First-principles data

Compound  Symmetry  Functional  Result
Sc4Mg3Ag2  C2/m  r2SCAN  ΔHf -0.05 eV/atom
Ca3Mg2Zn9  Immm, No. 71  r2SCAN  density of states at the Fermi energy 0.35 per eV per atom
Hg2PBr  Pmma, No. 51  HSE06  calculated bandgap energy 1.93 eV
Hf5Fe6Al  Immm, No. 71  r2SCAN  5d-projected local density of states at the Fermi level per eV per hafnium atom 0.10; 3d-projected local density of states at the Fermi level per eV per iron atom 0.21; 3p-projected local density of states at the Fermi level per eV per aluminum atom 0.20